r²SCAN gives Taᵢ in monoclinic hafnium oxide (total magnetic moment 1 μB for q = +4 and 0 μB for q = +3) (remark: the spin is unsure; the host also self-traps holes; such energies were too low in their lab check) a vertical emission energy if radiative (hole capture at charge +3) of 1.60 eV and a vertical photoionization energy (hole release from charge +4) of 3.07 eV.

PBEsol + non-self-consistent spin-orbit coupling on rescaled r2SCAN geometries gives a free-standing (110) slab, 1.13 nm thick, of molybdenum disilicide (MoSi₂) (I4/mmm, tetragonal) (5-atomic-layer-thick film) a density of states at the Fermi level of 0.305 states/(eV atom).

ωB97M-V//ωB97X-D3(BJ) predicts that the gas-phase dissociative ionization e⁻ + MoO2(OH)2 → MoO2(OH) + OH⁺ + 2 e⁻ (remark: not checked against measurements) has a thermochemical threshold energy at 0 K of 17.50 eV.

PBE0-D3(BJ)//ωB97X-D3(BJ) predicts that the F⁻ + RhOF⁺ ion-pair channel of gas-phase RhOF₂ under electron impact (remark: not checked against measurements) has a thermochemical threshold energy at 0 K of 10.31 eV.